DFT results

r2SCAN predicts that Mn<sub>15</sub>Co<sub>4</sub>Ga in P4/mmm has a 3d-projected electron count per Mn site in the occupied bands of 5.6, a DOS-weighted average of E − E<sub>F</sub> over occupied Mn 3d states of -3.39 eV, a 3d-projected electron count per Co site in the occupied bands of 7.8, a DOS-weighted average of E − E<sub>F</sub> over occupied Co 3d states of -2.37 eV, a 4s-projected electron count per Ga site in the occupied bands of 1.3 and a DOS-weighted average of E − E<sub>F</sub> over occupied Ga 4s states of -7.58 eV.